First-principles data

The Ga<sub>Si</sub>–P<sub>Si</sub> complex in alpha-quartz silicon dioxide (charge -1, spin 1/2, about C1 symmetry, nucleus: P with 4 O at 1.54 to 1.70 Å, part of the defect and with the most spin) was studied in PBEsol on HSE06 geometries (remark: this charge is never the stable one; the isotropic part lacks core polarization; in a test radical the isotropic part was over 25% off the all-electron value), where its ³¹P Fermi contact hyperfine constant equals 2985 MHz and its anisotropic part of the ³¹P hyperfine tensor, (A∥ − a<sub>iso</sub>)/2 equals 122 MHz.

The V<sub>Ga</sub>–V<sub>P</sub> complex in zinc-blende gallium(III) phosphide (charge +1, spin 1/2, about Cs symmetry, nucleus: P with 3 Ga at 2.31 to 2.34 Å, 3.6 Å from the atom with the most spin, mean of 2 alike) was studied in DFT-HSE06 (remark: the isotropic part lacks core polarization), where its ³¹P Fermi contact hyperfine constant equals 130 MHz and its anisotropic part of the ³¹P hyperfine tensor, (A∥ − a<sub>iso</sub>)/2 equals 18.3 MHz.

The P<sub>Si</sub>–V<sub>C</sub> complex in 4H-silicon carbide (4H polytype, charge +2, spin 1/2, on the quasi-cubic site of C and the quasi-cubic site of Si, about C3v symmetry, nucleus: P with 3 C at 1.81 Å, part of the defect and with the most spin) was studied in PBEsol on HSE06 geometries (remark: the isotropic part lacks core polarization; in a test radical the isotropic part was over 25% off the all-electron value), where its ³¹P Fermi contact hyperfine constant equals 907 MHz and its anisotropic part of the ³¹P hyperfine tensor, (A∥ − a<sub>iso</sub>)/2 equals 124 MHz.

Within DFT-HSE06, P<sub>N</sub> in beta-silicon nitride (charge -1, spin 1/2, on the N site with 3 Si at a mean 1.74 Å, about C1 symmetry, nucleus: P with 3 Si at 2.08 to 2.18 Å, part of the defect, 2.18 Å from the atom with the most spin) (remark: this charge is never the stable one; the isotropic part lacks core polarization) is found to have a ³¹P Fermi contact hyperfine constant of 17.9 MHz and an anisotropic part of the ³¹P hyperfine tensor, (A∥ − a<sub>iso</sub>)/2 of 2.21 MHz.